First-principles data

Within r2SCAN+rVV10, MnSe2 in Pnnm is found to have a mass per unit volume of 5.39 g/cm³, an E_compound − E_competing phases of 82 meV per atom, a cohesive energy per atom of 3.56 eV/atom and a Fermi-level density of states of 0.11 per eV per atom.
Within r2SCAN+U, natalyite (NaVSi2O6) is found to have a net spin moment of 0.00 μB per atom.